First-principles data

- cubic In2O3, aluminum–molybdenum defect pair (Al_In–Mo_In): HSE06 net spin moment (charge +3) 0 μB, net spin moment (charge +2) 1 μB, net spin moment (charge +1) 2 μB